According to PET-OMat-S (machine-learned potential), Ga2PSb [P3m1, No. 156] has an E_form of -0.20 eV per atom.